{"formula": "HfO2:In (Pca2₁, 6.25% cation-site substitution, 1.56% of O sites vacant for charge balance)", "case": "ε = -2% (biaxial), (111) film, Hf30In2O63 SQS supercell, uniform P reversal, spacer and polar layers trading places", "xc": "r2SCAN+rVV10", "remark": "this method missed its lab check; real films switch at far lower fields", "intrinsic coercive field from the maximum slope of the switching path, forward [MV/cm]": 11.6, "backward-switching intrinsic E_c, from the steepest gradient of the energy–polarization path [MV/cm]": 9.7}